Calculated properties

r²SCAN+rVV10 predicts that a shorted FeCAP made of (111)-oriented Pca21 HfO2 and Ru(0001) electrodes (6 cation planes thick, hcp Ru strained to fit the film, abrupt single-domain model, polarization counted from cubic fluorite, with 1/2 O added for each outermost cation at its top interface, polarized away from the top interface, at the interface that the polarization points away from) (remark: not checked against measurements) has a film–electrode spacing, measured from the outermost cations to the first electrode plane of 3.19 Å, an intralayer buckling of the electrode's 1st layer of 0.26 Å, a total Bader charge in the interface-side half of the electrode slab of 5.02 e/nm², an average net Bader charge of the outermost O in the film of -1.17 e and a height of the film's outermost O atom relative to its last cation plane of 2.06 Å.